First-principles data

MgMnP2O7 (space group C2) / r2SCAN+U / mean on site force constant (Mg): 156 N/m / mean on site force constant (Mn): 136 N/m / mean on site force constant (P): 1019 N/m / mean on site force constant (O): 367 N/m
cubic Laves phase SrRh2 / DFT (r2SCAN) / mean on site force constant (Sr): 92 N/m / mean on site force constant (Rh): 92 N/m